Simulation summary

formula	symmetry	system	theory	remark	result
K₄SnS₄	P4̄3m	-	PET-MAD-S 1.6 (machine-learned potential)	without LO-TO splitting	maximum zone-center phonon frequency (no LO-TO splitting) 328 cm^-1
Li4AlTaO6	Amm2	-	PBEsol	-	V/N 10.5 Å3/atom
CaMnSSe	Cm	+1.6% uniaxial deformation along [100], cell otherwise fixed	AM05	-	magnetic moment 0.00 μB per atom
Ga4Te2SeS	P3m1	-	PET-OMat-S+D3(BJ) (machine-learned potential)	-	elastic tensor component C44 8.99 GPa
ordered CdS₀.₈Se₀.₂	I4/mmm	-	LDA	doubtful	DOS within ~0.2 eV of EF 0.098 states/eV per atom
TaMoTe₄	P2/m	-	PBE	-	DOS within ~0.2 eV of EF 0.555 states/eV per atom
β-Ti	-	-	LDA	-	DOS within ~0.2 eV of EF 2.124 states/eV per atom; mean magnitude of the group velocity on the Fermi surface 3.148 10⁵ m/s
La₃Ni₄Si₄	Immm	+0.5% biaxial strain parallel to (001)	PBEsol	-	distance from Ni to its farthest first-shell neighbor 2.356 Å; strain perpendicular to the (001) plane -0.491 %
Ti₈CN₃	C222	+1.2% biaxial strain parallel to (001)	r²SCAN	-	distance from C to its farthest first-shell neighbor 2.095 Å; strain perpendicular to the (001) plane -0.881 %
ordered Si₀.₅Ge₀.₅O₂	P2₁	-	rSCAN	doubtful	hole effective mass (harmonic mean over directions) 3.598 m_0
Ba₂TiSnO₆	P4/mmm	+0.8% biaxial strain parallel to (100)	PBEsol	-	energy relative to the unstrained structure 1.549 meV per atom; mean in-plane stress σ∥ (positive = tensile) 2.519 GPa
W2Zr2S3Se5	P3m1	-	GFN1-xTB (tight binding)	doubtful: it relaxed to a cell whose proportions differ from the given one's by over 8%	bulk modulus K 53 GPa
Nb₂MoSi₆	C222	-1.5% biaxial strain parallel to (001)	r²SCAN	-	calculated band gap 0.00 eV
LiMg₆FeO₈	P4/mmm	-	r²SCAN	-	magnetic moment 0.31 μB per atom
ZrPtS₄	P2/m	-	PBE+D3(BJ)	-	hole effective mass (harmonic mean over directions) 0.534 m_0
ZrO₂	P4₂/nmc	+3.6% biaxial strain parallel to (001)	PBE	-	min. optical phonon freq. at Γ (imag. as negative) -75.41 cm^-1
ordered In₀.₅Ga₀.₅P₀.₅As₀.₅	P4̄m2	+1.5% biaxial strain in (001), no Poisson relaxation	PBEsol	doubtful: the gap is so narrow that the bands may be inverted	electron band mass 0.02 m_0
VNbO₄	Cmmm	+1% biaxial strain parallel to (001)	PBEsol	-	V/N 10.9 Å3/atom
TaCu₅	R3̄c	-	WC	-	DOS within ~0.4 eV of EF 0.496 states/eV per atom
BaSrPdO₃	Imm2	under an applied pressure of 3 GPa	PBEsol	-	calculated Eg^dir 0.658 eV
AlBAs₂	R3m	-	optB88-vdW	-	V/N 19.0 Å3/atom
cubic Laves phase CaPt₂	-	under an applied pressure of 1.5 GPa	PBE	-	V/N 18.9 Å3/atom
Ba3Al2In2	Immm	-	PET-MAD-S 1.6 (machine-learned potential)	-	min. optical phonon freq. at Γ (imag. as negative) 45.87 cm^-1
ordered Sn₀.₂₅Si₀.₇₅O₂	C2	under an applied pressure of 10 GPa	PBE	-	unit cell dimension a 6.546 Å; lattice constant b 6.406 Å; cell length c 6.695 Å; mass per unit volume 3.916 g/cc; mean distance to the closest neighbouring atom 1.653 Å; minimum distance from O to its nearest neighbors 1.615 Å